Calculated properties

1. Mg2PtAg (Fm-3m, cubic): DFT (PBEsol) resistivity ρ at 300 K 5 micro-ohm cm
2. MgHg4SSe4 (R3m, rhombohedral): DFT (PBEsol) lowest zone-center optical phonon frequency (negative if imaginary) 16.78 cm-1